Calculations on NaLiHg [P-6m2] (on the lattice of NaAuHg) with RPBE yield an incompressibility of 22 GPa.